| compound | space group | case | method | remark | result |
|---|---|---|---|---|---|
| GeP3 (germanium triphosphide) | R-3m, no. 166 | r²SCAN geometry | r2SCAN + Boltzmann transport with a constant relaxation time | this method missed its lab check on Hall coefficients for a constant mean free path | normal Hall coefficient at 295 K (low field along a, negative for n-type conduction) -5.40 ×10⁻¹⁰ m³/C; ordinary Hall resistivity per unit field ρ_H/B at 295 K for weak B along c (negative for electron-like conduction) -4.60 ×10⁻¹⁰ m³/C; orientation-averaged normal Hall coefficient at 295 K (low field, negative for n-type conduction) -5.13 ×10⁻¹⁰ m³/C |
| BaCuSn2 | Cmcm, no. 63 | DFT-r2SCAN optimised structure, c_0 < a_0 < b_0 | r2SCAN + Boltzmann transport with a constant relaxation time | this method missed its lab check on Hall coefficients for a constant mean free path; so anisotropic that a polycrystal's value can lie far from the mean | normal Hall coefficient at 295 K (low field along a, negative for n-type conduction) 5.50 ×10⁻¹⁰ m³/C; ordinary low-field Hall coefficient R_H for B ∥ b at 295 K (negative for electrons) 0.209 ×10⁻¹⁰ m³/C; ordinary Hall resistivity per unit field ρ_H/B at 295 K for weak B along c (negative for electron-like conduction) -1.00 ×10⁻¹⁰ m³/C; orientation-averaged normal Hall coefficient at 295 K (low field, negative for n-type conduction) 1.57 ×10⁻¹⁰ m³/C |
| ordered Na0.5Li2.5Sn2 | R3m, no. 160 | r²SCAN geometry | PBEsol + Boltzmann transport with a constant mean free path | the same calculation in r2SCAN missed its lab check | normal Hall coefficient at 295 K (low field along a, negative for n-type conduction) -9.33 ×10⁻¹⁰ m³/C; ordinary Hall resistivity per unit field ρ_H/B at 295 K for weak B along c (negative for electron-like conduction) -3.50 ×10⁻¹⁰ m³/C; orientation-averaged normal Hall coefficient at 295 K (low field, negative for n-type conduction) -7.39 ×10⁻¹⁰ m³/C |
| Lu5Ge3 | P63/mcm, no. 193 | r²SCAN geometry | r2SCAN with spin–orbit coupling + Boltzmann transport with a constant mean free path | the same calculation in r2SCAN missed its lab check | normal Hall coefficient at 295 K (low field along a, negative for n-type conduction) -7.48 ×10⁻¹⁰ m³/C; ordinary Hall resistivity per unit field ρ_H/B at 295 K for weak B along c (negative for electron-like conduction) -21.3 ×10⁻¹⁰ m³/C; orientation-averaged normal Hall coefficient at 295 K (low field, negative for n-type conduction) -12.1 ×10⁻¹⁰ m³/C |
| Pd3Be | Cmcm, no. 63 | DFT-r2SCAN optimised structure, a_0 < c_0 < b_0 | HSE06 + Boltzmann transport with a constant mean free path | the same calculation in r2SCAN missed its lab check | normal Hall coefficient at 295 K (low field along a, negative for n-type conduction) -1.95 ×10⁻¹⁰ m³/C; ordinary low-field Hall coefficient R_H for B ∥ b at 295 K (negative for electrons) -1.80 ×10⁻¹⁰ m³/C; ordinary Hall resistivity per unit field ρ_H/B at 295 K for weak B along c (negative for electron-like conduction) -1.34 ×10⁻¹⁰ m³/C; orientation-averaged normal Hall coefficient at 295 K (low field, negative for n-type conduction) -1.70 ×10⁻¹⁰ m³/C |
| L12 LaPb3 | - | r²SCAN geometry | PBEsol + Boltzmann transport with a constant mean free path | the same calculation in r2SCAN missed its lab check; the mean Hall coefficient's sign depends on the scattering that is assumed | weak-field ordinary Hall coefficient at 295 K 1.32 ×10⁻¹⁰ m³/C |
| LiSrGe2 | Pnma, no. 62 | crystal structure from r2SCAN, cell edges b, a, c in order of increasing length | PBEsol + Boltzmann transport with a constant relaxation time | the same calculation in r2SCAN missed its lab check on Hall coefficients for a constant mean free path; a component's sign depends on the scattering that is assumed; so anisotropic that a polycrystal's value can lie far from the mean | normal Hall coefficient at 295 K (low field along a, negative for n-type conduction) -2.29 ×10⁻¹⁰ m³/C; ordinary low-field Hall coefficient R_H for B ∥ b at 295 K (negative for electrons) -9.66 ×10⁻¹⁰ m³/C; ordinary Hall resistivity per unit field ρ_H/B at 295 K for weak B along c (negative for electron-like conduction) 1.28 ×10⁻¹⁰ m³/C; orientation-averaged normal Hall coefficient at 295 K (low field, negative for n-type conduction) -3.56 ×10⁻¹⁰ m³/C |
| AuTe2I | Pmma, no. 51 | r2SCAN-optimized geometry with lattice parameters b < c < a | r2SCAN with spin–orbit coupling + Boltzmann transport with a constant mean free path | the same calculation in r2SCAN missed its lab check; without dispersion, so weakly bound layers or chains may lie too far apart; its Fermi surface is small, so slight doping could change this greatly; so anisotropic that a polycrystal's value can lie far from the mean | normal Hall coefficient at 295 K (low field along a, negative for n-type conduction) 56.9 ×10⁻¹⁰ m³/C; ordinary low-field Hall coefficient R_H for B ∥ b at 295 K (negative for electrons) -309 ×10⁻¹⁰ m³/C; ordinary Hall resistivity per unit field ρ_H/B at 295 K for weak B along c (negative for electron-like conduction) -72.5 ×10⁻¹⁰ m³/C; orientation-averaged normal Hall coefficient at 295 K (low field, negative for n-type conduction) -108 ×10⁻¹⁰ m³/C |
| tetragonal WSi2 | I4/mmm | - | PBEsol + Boltzmann transport with electron-phonon scattering | the same calculation in r2SCAN missed its lab check on Hall coefficients for a constant mean free path | normal Hall coefficient at 295 K (low field along a, negative for n-type conduction) -2.91 ×10⁻¹⁰ m³/C; ordinary Hall resistivity per unit field ρ_H/B at 295 K for weak B along c (negative for electron-like conduction) 37.6 ×10⁻¹⁰ m³/C; orientation-averaged normal Hall coefficient at 295 K (low field, negative for n-type conduction) 10.6 ×10⁻¹⁰ m³/C; 295 K Hall mobility calculated from directional means (phonon scattering only) 96 cm²/(V s) |
| YNiGa4 | Cmcm, no. 63 | DFT-r2SCAN optimised structure, a_0 < c_0 < b_0 | PBEsol + Boltzmann transport with a constant relaxation time | the same calculation in r2SCAN missed its lab check on Hall coefficients for a constant mean free path | normal Hall coefficient at 295 K (low field along a, negative for n-type conduction) 2.07 ×10⁻¹⁰ m³/C; ordinary low-field Hall coefficient R_H for B ∥ b at 295 K (negative for electrons) 2.33 ×10⁻¹⁰ m³/C; ordinary Hall resistivity per unit field ρ_H/B at 295 K for weak B along c (negative for electron-like conduction) 2.20 ×10⁻¹⁰ m³/C; orientation-averaged normal Hall coefficient at 295 K (low field, negative for n-type conduction) 2.20 ×10⁻¹⁰ m³/C |
| LaIrSi | P213, no. 198 | r²SCAN geometry | r2SCAN with spin–orbit coupling + Boltzmann transport with a constant relaxation time | the same calculation in r2SCAN missed its lab check on Hall coefficients for a constant mean free path | weak-field ordinary Hall coefficient at 295 K 6.17 ×10⁻¹⁰ m³/C |
| Nb4N5 | I4/m, no. 87 | r²SCAN geometry | HSE06 + Boltzmann transport with a constant relaxation time | the same calculation in r2SCAN missed its lab check on Hall coefficients for a constant mean free path; so anisotropic that a polycrystal's value can lie far from the mean | normal Hall coefficient at 295 K (low field along a, negative for n-type conduction) -1.31 ×10⁻¹⁰ m³/C; ordinary Hall resistivity per unit field ρ_H/B at 295 K for weak B along c (negative for electron-like conduction) -8.39 ×10⁻¹⁰ m³/C; orientation-averaged normal Hall coefficient at 295 K (low field, negative for n-type conduction) -3.67 ×10⁻¹⁰ m³/C |